{"compound": "gaseous SiH3(OMe)", "system": "name: methoxysilane", "method": "r²SCAN-D4//ωB97X-D3(BJ)", "remark": "not checked against measurements", "ionisation energy (vertical) [eV]": 10.26, "adiabatic ionization energy (AIE) [eV]": 9.82}